Simulation summary

Crystal, Symmetry, Method, Result
MgHg(SO4)2, C2/m, r2SCAN meta-GGA, nearest neighbours (S–O) 1.45 Å; nearest neighbours (Mg–O) 2.01 Å; nearest neighbours (Hg–O) 2.10 Å
orthorhombic AuLaBaTe2S, "Cmcm, orthorhombic", r2SCAN+rVV10, nearest neighbours (Au–S) 2.63 Å; nearest neighbours (Au–Te) 2.76 Å; nearest neighbours (La–S) 2.93 Å; nearest neighbours (Ba–S) 3.21 Å
MnRu2, Cm, r2SCAN meta-GGA, nearest neighbours (Mn–Ru) 2.59 Å; nearest neighbours (Ru–Ru) 2.63 Å
Pd2Pt3In, Fddd, r2SCAN meta-GGA, nearest neighbours (Pt–Pt) 2.76 Å; nearest neighbours (Pd–In) 2.78 Å
orthorhombic Cd3Er, "Cmcm, orthorhombic", r2SCAN meta-GGA, nearest neighbours (Cd–Cd) 2.97 Å; nearest neighbours (Er–Cd) 3.15 Å
orthorhombic Sr3P2O8, "Cmce, orthorhombic", r2SCAN meta-GGA, nearest neighbours (P–O) 1.53 Å; nearest neighbours (Sr–O) 2.43 Å
C17H11Br2NO2, P-1, r2SCAN+rVV10, nearest neighbours (C–H) 1.08 Å; nearest neighbours (C–O) 1.22 Å; nearest neighbours (C–C) 1.36 Å; nearest neighbours (C–N) 1.37 Å; nearest neighbours (C–Br) 1.88 Å
hexagonal Ni3Mg2As, "P63/mmc, hexagonal", r2SCAN meta-GGA, nearest neighbours (Ni–As) 2.38 Å; nearest neighbours (Mg–Ni) 2.73 Å
tetragonal InZn2Sc2, "P4/mbm, tetragonal", r2SCAN meta-GGA, nearest neighbours (Zn–Zn) 2.51 Å; nearest neighbours (Zn–In) 2.81 Å; nearest neighbours (Sc–Zn) 2.82 Å
triclinic CuBi2F12, "P-1, triclinic", r2SCAN+rVV10, nearest neighbours (Cu–F) 1.91 Å; nearest neighbours (Bi–F) 1.97 Å
monoclinic Cu2AgCsS2, "C2/m, monoclinic", r2SCAN+rVV10, nearest neighbours (Cu–S) 2.15 Å; nearest neighbours (Ag–S) 2.41 Å; nearest neighbours (Cs–S) 3.53 Å
orthorhombic AlZr5Sc2, "Amm2, orthorhombic", r2SCAN meta-GGA, nearest neighbours (Zr–Al) 3.08 Å; nearest neighbours (Zr–Zr) 3.08 Å; nearest neighbours (Sc–Zr) 3.09 Å
cubic Sn12InPt4, "Im-3, cubic", r2SCAN meta-GGA, nearest neighbours (Pt–Sn) 2.67 Å; nearest neighbours (In–Sn) 3.55 Å
monoclinic C5H6ClN3, "P21/c, monoclinic", r2SCAN+rVV10, nearest neighbours (H–N) 1.03 Å; nearest neighbours (C–H) 1.08 Å; nearest neighbours (C–N) 1.32 Å; nearest neighbours (C–Cl) 1.75 Å
La3Ni2Si4, C2/m, r2SCAN meta-GGA, nearest neighbours (Ni–Si) 2.28 Å; nearest neighbours (La–Si) 3.15 Å; nearest neighbours (La–Ni) 3.18 Å
Ta5W4Rh, P4/mmm, r2SCAN meta-GGA, nearest neighbours (Ta–W) 2.76 Å; nearest neighbours (Ta–Rh) 2.78 Å
LiHI, C2/m, r2SCAN+rVV10, nearest neighbours (H–H) 0.74 Å; nearest neighbours (Li–I) 2.75 Å
tetragonal GaMnFe2, "I4/mmm, tetragonal", r2SCAN meta-GGA, nearest neighbours (Fe–Fe) 2.57 Å; nearest neighbours (Mn–Ga) 2.57 Å
tetragonal ScLaO3, "I4/mcm, tetragonal", r2SCAN meta-GGA, nearest neighbours (Sc–O) 2.04 Å; nearest neighbours (La–O) 2.49 Å
NaGdPdO3, C2/m, r2SCAN meta-GGA, nearest neighbours (Pd–O) 1.96 Å; nearest neighbours (Gd–O) 2.24 Å; nearest neighbours (Na–O) 2.34 Å
tetragonal ThCs2BrCl5, "I4mm, tetragonal", r2SCAN+rVV10, nearest neighbours (Th–Cl) 2.68 Å; nearest neighbours (Th–Br) 2.84 Å; nearest neighbours (Cs–Cl) 3.77 Å
CoIn(BO3)2, R-3, r2SCAN+U, nearest neighbours (B–O) 1.37 Å; nearest neighbours (Co–O) 1.92 Å; nearest neighbours (In–O) 2.17 Å
tetragonal AgRh3La2Sb4, "P-4m2, tetragonal", r2SCAN meta-GGA, nearest neighbours (Rh–Sb) 2.59 Å; nearest neighbours (Ag–Sb) 2.73 Å; nearest neighbours (La–Sb) 3.47 Å
tetragonal RbAt2F, "P4/mmm, tetragonal", r2SCAN+rVV10, nearest neighbours (At–F) 2.62 Å; nearest neighbours (Rb–F) 3.00 Å